DFT results

According to PBEsol, Sn on the W site at the (112)[1-10] symmetric tilt grain boundary in C11b WSi2 (solute coverage of one atom per 0.82 nm²) (remark: not checked against measurements) has a Rice-Wang change in work of separation per solute atom, solute at its most stable site on either fracture surface (negative if embrittling) of -3.42 eV.

At the PBEsol level, hafnium segregated at the Mo(110)∥TiN(001) coincidence interface (one solute atom per 0.84 nm², with TiN strained -1.9% and -4.1% to fit a 12:10 surface-cell match at 26.2° rotation) (remark: the same calculation in r2SCAN missed its lab check; an idealized interface, with no sites tried inside the TiN; the fracture surfaces are metastable) shows a free-surface minus interface segregation energy per solute atom (Rice-Wang, negative = embrittling), with the solute on the Mo fracture surface of -0.34 eV.

According to RPBE, Mn substituting for Al at the coincidence interface of Al3Sc(111) with Si-terminated 3C-SiC(111) (one solute atom per 1.16 nm², matched at 4:13 surface cells, rotated by 13.9°, SiC strained by 4.1% and 4.1%) (remark: the same calculation in r2SCAN missed its lab check; an idealized interface, with no sites tried inside the SiC; the conductor would break within itself first; includes a transfer of charge that parted faces wouldn't have) has a change in Griffith work of interfacial separation per solute atom (Rice-Wang, negative if embrittling), solute on the SiC fracture surface of 0.86 eV.

According to RPBE, Au at the bcc Mo Σ13 (510)[001] symmetric tilt boundary (solute coverage of one atom per 0.76 nm²) (remark: only its sign in r2SCAN was checked against measurements) has a Rice-Wang change in work of separation per solute atom, solute at its most stable site on either fracture surface (negative if embrittling) of -1.31 eV.